At the transition-state theory on r²SCAN+rVV10 level, a single Mo adatom on the Cu(111) surface alloy with 25 at.% Ta in the outermost layer (remark: not checked against measurements; the adatom is metastable, as it's lower once it enters or rearranges the surface; the adatom is partly embedded, or the surface buckles under it; functionals disagree on its spin; the added element's arrangement is assumed; the prefactor is assumed, and may be tenfold off) shows a site-exchange rate per path with a top-layer atom, 25 °C of 180 s⁻¹, a site-exchange rate per path with a top-layer atom, 100 °C of 29000 s⁻¹, a site-exchange rate per path with a top-layer atom, 250 °C of 1.1e+07 s⁻¹ and a site-exchange rate per path with a top-layer atom, 400 °C of 3e+08 s⁻¹.